DFT results

A pair made of a lattice vacancy and an interstitial lithium atom in Si (charge +1, spin 1, about Cs symmetry, nucleus: Si with 4 Si at 2.36 to 2.38 Å, 6.86 Å from the atom with the most spin) was studied in PBEsol on HSE06 geometries, where its integrated spin magnetization in the atom's Voronoi volume equals 0.030 electrons.